First-principles data

Formula & Space group & Case & Functional & Remark & Isotropic ²⁹Si hyperfine coupling a [MHz] & Axial ²⁹Si hyperfine coupling b (A∥ = a + 2b) [MHz] \\
\hline
4H-SiC & P63mc & Ge on Si's site next to O on C's site, 4H polytype, charge +1, spin 1/2, on the hexagonal site of C and the quasi-cubic site of Si, about Cs symmetry, nucleus: Si with 4 C at 1.87 to 1.89 Å, 3.09 Å from the atom with the most spin, mean of 2 alike & r2SCAN on HSE06 geometries & the isotropic part lacks core polarization & -19.4 & -0.98 \\
diamond cubic Si & Fd-3m, #227 & Li interstitial adjacent to a substitutional Pt atom, charge -1, spin 1, about Cs symmetry, nucleus: Si with 1 Pt at 2.35 Å, 3 Si at 2.35 to 2.40 Å and 1 Li at 2.69 Å, 2.35 Å from the atom with the most spin, mean of 2 alike & HSE06 hybrid DFT & the ground state is unsure; sensitive to the k-mesh; rough, as it's sensitive to the k-mesh; the isotropic part lacks core polarization & -81.3 & -9.86 \\